First-principles data

| compound | space group | case | functional | remark | result |
|---|---|---|---|---|---|
| gas-phase dissociative electron attachment e⁻ + AlMe3(SMe2) → AlMe2(SMe2)⁻ + CH3 | - | - | PBE0-D3(BJ)//ωB97X-D3(BJ) | not checked against measurements; a ground state's spin is unsure | thermochemical threshold at 0 K 3.16 eV |
| a free-standing (011) film of 8 cation layers cut from polar orthorhombic (Pca21) Hf0.5Zr0.5O2 | - | polar axis c, Hf and Zr in alternate planes, with 1 × (Cl⁻ added on the positive face and H⁺ added on the negative face) per 37 Å² cell | PBEsol on r2SCAN+rVV10 geometries | not checked against measurements; sensitive to the arrangement of H | vacuum level (VL) offset of the +P face with respect to the −P face 2.49 eV |
| Ru(0001) (clean) | - | band of the umbrella of CH3 bonded to N (mixed with the antisymmetric deformation of CH3 bonded to N; 7 modes per cell) at the reacting site after the step Hf(NMe2)4 → Hf(NMe2)3* + NMe2*, cell covering 1.0 square nanometres | r2SCAN+rVV10 | such values missed their lab check in r2SCAN+rVV10; the product may have lower forms | harmonic vibrational frequency (intensity-weighted average) 1438 cm-1; harmonic wavenumber ν̃ of the deuterated analogue (D instead of H) 1081 cm-1 |
| aqueous cleavage of the Si-N bond of Si(OH)3-NH2 (a cluster model of silicon nitride) by water (helped by acetic acid) | - | 3 additional explicit water molecules, 1 M etchant, associative mechanism | PBE0-D3(BJ)/SMD//B3LYP-D4 | this method missed its lab check; the change with temperature is unreliable; ωB97M-V's Si-N barriers are far below those from measured etch rates | log10 of the Eyring rate constant per bond (s⁻¹) at 80 °C and 1 M etchant 8.9 |
| an isolated pair of neutral Ru and Au atoms | - | lowest electronic state found | scalar-relativistic r2SCAN | - | splitting between the two lowest-energy electron configurations found (R = 2 Å) 0.05 eV; splitting between the two lowest-energy electron configurations found (R = 2.2 Å) 0.09 eV; splitting between the two lowest-energy electron configurations found (R = 2.4 Å) 0.10 eV |
| amorphous In-Zn oxide (In:Zn = 1:5) | - | Zn atom (bonded to 4 O at 1.95 to 2.01 Å), defect-free, quenched sample 2 | LAK on r2SCAN geometries | such values missed their lab check; a learned potential made the glass; the sign means little, as η is near 1 | ⁶⁷Zn C_Q -17.8 MHz |
| carbon | Fd-3m | (111)[11-2] shear superimposed on a constant hydrostatic tensile stress of 2 GPa, other stress components relaxed, stress and strain relative to the hydrostatic state | HSE06 on r2SCAN geometries | on a coarse k-mesh that may miss the band edges | band-gap energy at the highest point of the r2SCAN stress–strain curve 0.00 eV |
| hydrogen-covered silicon (001)-2×1 surface with its in-plane lattice parameter changed by +3.0% | - | reaction SiH2(g) + H* → SiH3* (insertion in a surface bond) at a surface Si atom, cell cross-section 2.51 nm² parallel to the surface | RPBE//r2SCAN+rVV10 | not checked against measurements; a structure isn't fully relaxed | reaction energy relative to the separated reactants -2.48 eV |
| amorphous InGaZnO4 | - | Ga atom (with a share of the trapped electrons; neighbours O at 1.90, 1.92 and 1.94 Å; nearest metal Zn at 2.59 Å; 3.98 Å from the defect) at an O vacancy holding one H (charge -1; as H on metal; the missing O was bonded to 1 In, 2 Ga and 1 Zn; nearest metals Ga at 1.8 Å, Ga at 2.1 Å, In at 2.3 Å, Zn at 2.4 Å and In at 3.7 Å) | r²SCAN | such values missed their lab check; a learned potential made the glass; metals trap two of the electrons, and in HSE06 such forms are almost never as stable as charge +1 | ⁷¹Ga quadrupolar coupling constant C_Q 10.5 MHz; quadrupolar asymmetry parameter ηQ 0.34 |
| AlH3(N(CH3)3) adsorbed on Al/Sc-terminated Al3Sc(111) precovered with 6.9 Cl per nm² | - | 1.16 nm² of surface per periodic cell | rev-vdW-DF2 | an adsorbed state may be short-lived; it may split as it lands | longest Al-H bond length in the adsorbate 1.72 Å |
| near-interfacial V_O in an amorphous HfO2/InGaZnO4 bilayer, both layers amorphous | - | 2.0 Å into the amorphous InGaZnO4 from interface 2, total charge +1, reaction: H in the O vacancy → the vacancy + H on a nearby anion | r²SCAN | one path at one site in one model; the reactants have a lower arrangement; not checked against measurements | Ea (forward) 1.16 eV; reaction energy ΔEr (EFS − EIS) -0.40 eV |
| gas-phase negative ion formation via e⁻ + FeOF → FeO⁻ + F | - | - | r2SCAN-D4//ωB97X-D3(BJ) | not checked against measurements; a ground state's spin is unsure | thermochemical threshold at 0 K 3.64 eV |